Computed values

PBEsol gives the (100) surface of K2TlBr3 in Immm (9.3 Å film) an ionization energy of 5.0 eV. r²SCAN+D3(BJ)-ATM predicts that the (11-20) surface of BeZn3S2Se2 in R3m (3.8 Å film) has an ionization energy of 6.4 eV. HISS gives a (0001) slab of rhombohedral MgNiO<sub>3</sub> in R-3, No. 148 (9.0-Å-thick slab) an ionization energy of 9.8 eV. TASK gives a (11-20) slab of rhombohedral Ca<sub>4</sub>MgTe<sub>5</sub> in R-3m, No. 166 (6.6-Å-thick slab) an ionization energy of 4.0 eV.